We ran PBEsol on HSE06 geometries on C at the Al position in sapphire (Al2O3) (charge +2, spin 1/2, about C1 symmetry, nucleus: Al with 6 O at 1.83 to 1.97 Å, 1.86 Å from the atom with the most spin) and found that its quadrupole coupling constant C_Q(²⁷Al) is -2.47 MHz and its Voronoi spin population of the atom is -0.004 electrons.